Q: What does DFT (PBEsol) give for Li/Y co-doped zinc-blende ZnO (4.17% Li and 4.17% Y, as fractions of cation sites) (relaxed lattice parameters and positions (zero stress), one Zn44Li2Y2O48 SQS, no configurational averaging) (remark: not checked against measurements)?
A: The lattice constant a is 4.568 Å.